Within r2SCAN+rVV10, Bi5Y4Ca in Immm is found to have an enthalpy of formation of -1.07 eV per atom. Ga2MnNb6 in P-62m was studied in r²SCAN, where its main component Vzz of the EFG tensor at Mn equals 5.26 ×10²¹ V/m², its quadrupole asymmetry parameter for manganese equals 0.00, its modulus of the manganese nuclear quadrupole coupling e²Qq/h equals 41.9 MHz, its highest-frequency Mn NQR line equals 12.6 MHz, its main component Vzz of the EFG tensor at Ga equals 6.41 ×10²¹ V/m² and its quadrupole asymmetry parameter for gallium equals 0.00. Within r²SCAN, RhLa4Ge3 in Pmm2 is found to have a computed band gap Eg of 0.00 eV. CrGeS3 in P21/m was studied in r2SCAN+rVV10 shifted to the HSE06 gap, where its computed absorption edge offset above Eg equals 0.89 eV, its photon energy at which the direct absorption coefficient reaches 10 μm⁻¹ equals 1.57 eV, its α_direct at λ = 589 nm equals 12 per μm and its theoretical maximum power conversion efficiency of a 0.5 μm thick solar cell from direct absorption equals 5.4 %. Zn6CuRh2 in C2/m was studied in r²SCAN, where its imaginary part of the interband dielectric function at 3 eV equals 12 and its imaginary part of the interband dielectric function at 5 eV equals 8.2. Pu2PaNa3N6 in C2/m was studied in r²SCAN, where its electron DOS effective mass equals 4.5 m_0, its electron effective density of states (Nc) at room temperature equals 2.4e+20 cm⁻³, its energy separation to the next conduction band of the same spin equals 0.38 eV, its effective mass of a hole (m*h) equals 1.7 m_0, its hole DOS effective mass equals 7.3 m_0 and its effective density of states in the valence band at room temperature equals 4.9e+20 cm⁻³. Within r²SCAN, AcSrK2O4 in P2/m is found to have an O 2p orbital occupancy per atom of 5.0 and an occupied O 2p band center relative to the Fermi level of -1.27 eV. Within r²SCAN, Cu6Ni5 in C2/m is found to have an average Bader charge of Ni of -0.03 e and an average Bader charge of Cu of 0.03 e. AuFe2RbCl8 in P-1 was studied in r2SCAN+U+rVV10, where its TN equals 21 K, its molecular-field ordering temperature equals 32 K, its Weiss temperature θW equals -41 K, its width of the magnon spectrum equals 3.7 meV, its spin-wave velocity along the fastest direction equals 2.5 km/s and its lowest magnon velocity equals 0.45 km/s. Within HSE06, SnGeSe2 in P21/m is found to have a computed band gap Eg of 0.98 eV. FeMnRb2H6 in P-3m1 was studied in r²SCAN, where its electron DOS effective mass equals 1.7 m_0, its electron effective density of states (Nc) at room temperature equals 5.7e+19 cm⁻³, its energy separation to the next conduction band of the same spin equals 0.16 eV, its separation between the spin-up and spin-down conduction band minima equals 0.05 eV, its effective mass of a hole (m*h) equals 8.7 m_0 and its hole DOS effective mass equals 10 m_0. Within r2SCAN+rVV10, Tl3AsSeS3 in P63 is found to have a Tl 6s orbital occupancy per atom of 1.9, a mean energy of the filled thallium 6s states measured from the valence band edge of -3.98 eV, a Tl 6p orbital occupancy per atom of 1.0, an As 4s orbital occupancy per atom of 1.4, a mean energy of the filled arsenic 4s states measured from the valence band edge of -12.56 eV and an As 4p orbital occupancy per atom of 2.8.